molybdenum (Mo) (Im-3m, No. 229), pair of substitutional Ru and Cl atoms on the Mo sublattice, supercell of 108 sites, pair distance 3.25 Å, ideal sites 3.15 Å apart, 2 shared host neighbours | r2SCAN meta-GGA | shortest Cl-Mo distance 2.50 Å | displacement of Cl off the lattice site 0.34 Å